Calculated properties

compound  space group  functional  remark  ΔHf [eV per atom]
In3S4  Cmmm  hybrid DFT (HSE06)  doubtful: it includes the strain energy of another functional's geometry  -0.58